First-principles data

CaScAu4Al2 [R-3m], neutral Sc-on-Ca antisite, 32-atom cell, from the pure elements; HSE (remark: doubtful: it includes the strain energy of another functional's geometry); E_form: -0.26 eV
ordered Zr0.875Ti0.125N [P4/mmm], neutral vacancy on the Zr sublattice (V(Zr)) (site 2 of 3), pure-element reservoirs, 32-atom supercell; DFT-LDA (remark: doubtful: it includes the strain energy of another functional's geometry); E_form: 4.47 eV